First-principles data

* amorphous Ga₂O₃, Ga atom (bonded to 5 O; 3.86 Å from the defect) at interstitial H (charge +1; as a hydroxyl; nearest metals Ga at 2.3 Å, Ga at 2.4 Å, Ga at 2.4 Å, Ga at 2.8 Å and Ga at 3.0 Å): LAK on r2SCAN geometries (remark: such values missed their lab check; a learned potential made the glass) nuclear quadrupole coupling constant C_Q of ⁷¹Ga -19.7 MHz
* non-crystalline InGaZnO₄ formed by cooling at 270 kelvin per picosecond, Ga atom (bonded to 4 O at 1.82 to 1.89 Å) (the 2nd highest in coupling of 3 such), defect-free, melt-quenched sample 6: r²SCAN (remark: such values missed their lab check; a learned potential made the glass) nuclear quadrupole coupling constant C_Q of ⁷¹Ga 18.6 MHz, quadrupolar asymmetry 0.60